First-principles data

compound  symmetry  system  functional  remark  result
Ag2NiSn  P4/nmm, #129  -  PET-OMat-S (machine-learned potential)  -  frequency of the lowest Γ-point optical mode (negative values denote imaginary frequencies) 51.69 1/cm
MnP-type WP (100) surface  Pnma, #62  thickness t = 8.5 Å  r2SCAN  -  density of electronic states g(E) within roughly 0.2 eV on either side of the Fermi level 0.507 states/eV per atom
HfGeW2O10  Pmm2, #25  -  PET-OMat-S (machine-learned potential)  -  atomic volume 13.1 Å³/atom
RbBr  -  (001) slab, thickness ≈ 10 Å, Ag substituted for the outermost Rb  HSE06  -  calculated VBM–CBM gap 2.62 eV
Pt4Se5Te3  P3m1, #156  arsenic-for-tellurium substitution (As_Te) (site 1 of 3), on 1 of 9 sublattice sites  MACE-MPA-0 (machine-learned potential)  doubtful: it includes the strain energy of another functional's geometry  energy of substitution 0.27 eV
tetragonal rutile VO2 (100) surface  -  thickness t = 4.5 Å  r2SCAN+rVV10  doubtful: differences from other cells or methods may come from unequal k-meshes, smearings or other settings  largest local spin magnetic moment μ_spin 0.819 μ_B
InGaSe2  -  cadmium-for-indium substitution (Cd_In) in a sheet, on 1 of 9 sublattice sites  vdW-DF-C09  doubtful: a missing or small moment may come from starting with too little spin, or none  total spin magnetic moment of the cell 0.000 μ_B; largest local spin magnetic moment μ_spin 0.000 μ_B
InGaAl2O6  Cm, #8  -  PBEsol  -  density 5.123 g/cm3; mean nearest-neighbour distance 1.850 angstrom; unit-cell parameter a 12.32 angstrom; b lattice parameter 3.069 angstrom; cell parameter along the c axis 5.894 angstrom; angle between the a and c axes of the conventional cell 103.3 deg